According to r2SCAN + T-matrix and Boltzmann transport, the point defect Cr_Si in 4H-silicon carbide (4H crystal, h site of the Si sublattice, uncharged defects, spin 2S = 2, n_def = 1×10²⁰ cm⁻³) (remark: this method missed its lab check; leaves out scattering by the defect's spin or reorientation) has a mean phonon-defect scattering rate (2 THz) of 0.13 ns⁻¹, a mean phonon-defect scattering rate (3 THz) of 0.77 ns⁻¹, a mean phonon-defect scattering rate (4 THz) of 3.3 ns⁻¹, a mean phonon-defect scattering rate (6 THz) of 87 ns⁻¹, a mean phonon-defect scattering rate (8 THz) of 120 ns⁻¹ and a mean phonon-defect scattering rate (12 THz) of 64 ns⁻¹.